crystal	system	functional	remark	Ru–H bond length [Å]	shortest Ru-C bond distance [Å]	maximum Ru–C bond length [Å]	adsorbate–substrate bond distance d(Ru–O) [Å]	shortest bond length Ru-Ru (to the surface) [Å]	longest bond length Ru-Ru (to the surface) [Å]
O(2×2)/Ru(0001) surface with hcp-site O at 1/4 ML coverage	Ru atom (bonded to H and 5 C, and to O and 3 Ru of the surface) of intact adsorbed (benzene)(1,3-cyclohexadiene)ruthenium, adsorbed at a surface density of 0.99 × 10¹⁴ per cm²	r2SCAN+rVV10	partly dissociated, with a bond stretched by over 18%; at best metastable, as a reacted form is lower	1.91	2.12	2.35	2.38	2.56	2.94